V2CrMoPt8 [Fmmm]
functional: r²SCAN
remark: not the ground state; doubtful
average bond length from Cr to its 12 closest atoms: 2.754 Å

CrMoAu10 [C2/m]
functional: r²SCAN
average bond length from Cr to its 12 closest atoms: 2.906 Å
average bond length from Mo to its 12 closest atoms: 2.896 Å